DFT results

When a neutral P-on-As antisite (next to 4 Nb and 2 Ta) in Ta2Nb4As3P3 (C2) (36-atom cell) is calculated with hybrid DFT (HSE06), the calculated HOMO-LUMO energy gap ΔEHL is 0.000 eV.
When Sn2NbZrTe7Se (Pm) is calculated with r2SCAN+D3(BJ), the ΔEf is -0.5 eV atom⁻¹.
We ran DFT (r2SCAN) on Y4CNS2 (P-3m1) and found that its lattice constant a is 3.661 Å and its cell length c is 12.77 Å.
We ran DFT (r2SCAN) on the (101) surface of Cs2RuO2Cl4 (I4/mmm) (11.6 Å film) and found that its ionization energy is 6.3 eV.
We ran optPBE-vdW on a (100) slab of MnNb8 (I4/mmm) (t_film = 19.3 Å) and found that its average DOS within approximately ±0.2 eV of the Fermi level is 1.106 states/eV per atom.
When In6YLa (P4/mmm) is calculated with DFT (r2SCAN), the lattice constant a is 4.694 Å and the cell length c is 9.385 Å.
We ran rVV10 on Sn substituting for V in VTe2 (P-3m1) (1 in 9) and found that its lattice constant a is 3.860 Å, its cell length c is 6.376 Å, its average distance from the dopant site to its 6 nearest neighbors is 2.970 Å and its per-atom volume change ΔV/V0 is 3.308 %.
We ran hybrid DFT (HSE06) on a (100) slab of ZnLaAs2 (P4/nmm) (t_film = 4.1 Å) (remark: doubtful) and found that its average DOS within approximately ±0.2 eV of the Fermi level is 0.397 states/eV per atom.